DFT results

[r2SCAN with the RPA's correction] UZr2C3 [C2/m], neutral C vacancy: RPA-corrected carbon vacancy formation energy = 2.24 eV
[DFT-r2SCAN] PbB2O4 [P21/c]: calculated density = 6.55 g/cm3, ΔE vs. competing phases = 18 meV per atom, energy of cohesion = 6.04 eV per atom [lab value: PbB2O4 (phase not stated): density = 5.598 g/cm³]
[r2SCAN+rVV10] AlGeTe [P-3m1]: V/N = 28 A^3/atom
[r2SCAN+U] Mn2As2O7 [C2/c]: formation energy = -1.8 eV per atom
[DFT-r2SCAN] NaTl9Te6 [I4/m, No. 87]: magnetic moment per atom = 0.0 Bohr magnetons per atom
[the study of a defect (r2SCAN, against HSE06's band edges)] Sr2P7Br [P2_13, No. 198], H interstitial: defect formation energy of interstitial hydrogen in the +1 charge state for E_F at the top of the valence band = 0.00 eV, ΔH_f of the defect at E_F = E_VBM + E_g/2 in its most favorable growth limit = 1.41 eV
[the study of doping limits (r2SCAN, against HSE06's band edges)] Li3Ga4AsTe6 [R3, No. 146]: Fermi-level limit for hole doping, measured upward from the top of the valence band = 0.59 eV, n-type doping limit below the conduction band minimum = 0.29 eV, min(n-type doping limit below CBM, p-type doping limit above VBM) = 0.29 eV
[r2SCAN+rVV10] La12GaSi5 [Immm, No. 71]: degree of elongation of the equilibrium particle shape = 1.03, Wulff shape flatness = 1.03, area fraction of the dominant facet family in the Wulff shape = 31 %, Wulff-shape surface energy Σγ_hkl A_hkl/ΣA_hkl = 1.03 J/m2, 5 nm particle formation energy = -0.318 eV per atom, sphericity Ψ of the equilibrium particle shape = 0.96
[DFT-PBEsol] Sc3ZrC3 [I4132]: formation energy = -0.6 eV per atom
[DFT-HSE06] ZnBeS2 [Pmc21]: HSE06 hole complexity factor = 1.4, smallest principal hole effective mass (HSE06) = 0.36 m0, HSE06 hole effective mass along the heaviest direction = 1.62 m0, smallest HSE06 direct gap between the top two valence bands near the band edge = 0.15 eV, assured N_v*K* for holes (HSE06) = 1.4, assured hole density-of-states effective mass (HSE06) = 0.91 m0
[DFT-r2SCAN] Gd8CuGa7O24 [P2_1/c, No. 14]: bulk modulus = 194 GPa
[DFT-r2SCAN] NaCa2Hf5Al6C10 [P-3m1, No. 164]: calculated density = 6.34 g/cm3, ΔE vs. competing phases = 59 meV per atom, energy of cohesion = 6.19 eV per atom, D(E_F) = 0.09 per eV per atom
[r2SCAN+rVV10] NiAs-type BeTe [P63/mmc]: formation energy = 0.1 eV per atom
[DFT-PBEsol] Sr2Zr3N5 [P2_1/m, No. 11]: bulk modulus = 158 GPa
[DFT-r2SCAN] Bi12HfO20 [I23, No. 197]: calculated density = 9.24 g/cm3, ΔE vs. competing phases = 24 meV per atom, energy of cohesion = 4.23 eV per atom
[DFT-PBEsol] CsTlCaSi4O10 [P-1, No. 2]: Wulff-shape surface energy Σγ_hkl A_hkl/ΣA_hkl = 0.63 J/m2, area fraction of the dominant facet family in the Wulff shape = 33 %, Wulff shape flatness = 1.35, degree of elongation of the equilibrium particle shape = 1.54, 5 nm particle formation energy = -2.582 eV per atom
[DFT-r2SCAN] CuTi4S8(100) [F-43m, No. 216]: surface energy = 0.4 J/m2
[DFT-r2SCAN] Hf2ZrGe2C2 [P-3m1, No. 164]: calculated density = 9.62 g/cm3, ΔE vs. competing phases = 252 meV per atom, energy of cohesion = 6.55 eV per atom, D(E_F) = 0.22 per eV per atom
[DFT-r2SCAN] ZrMn6Ge6 [P6/mmm, No. 191]: calculated density = 7.74 g/cm3, energy of cohesion = 4.00 eV per atom, D(E_F) = 0.273 per eV per atom
[PBE0] LaYSc2O6 [Pmc2_1, No. 26]: calculated electronic band gap = 6.8 eV
[DFT-r2SCAN] Sr2YAlO5 [Imma, No. 74]: magnetic moment per atom = 0.0 Bohr magnetons per atom
[a learned potential, on slabs that it relaxed and DFT didn't] Mn8Fe6Si4Bi5 [Cmmm]: ⟨γ⟩_Wulff (MLIP-relaxed slabs, not DFT-relaxed) = 0.92 J/m2, surface area share of the dominant form in the equilibrium morphology (slabs relaxed by ML potential, not DFT) = 32 %, equilibrium crystal shape (ECS) flatness (slabs relaxed by ML potential, not DFT) = 1.07, Wulff shape elongation (MLIP-relaxed slabs, no DFT relaxation) = 1.38, Wulff shape sphericity (MLIP-relaxed slabs, no DFT relaxation) = 0.90
[DD-r2SCANH with spin-orbit coupling] SrMgTe2 [P-3m1]: calculated electronic band gap = 2.3 eV
[DFT-PBEsol] Rh3In2P [P4_132, No. 213]: shear modulus = 34 GPa, elastic modulus = 97 GPa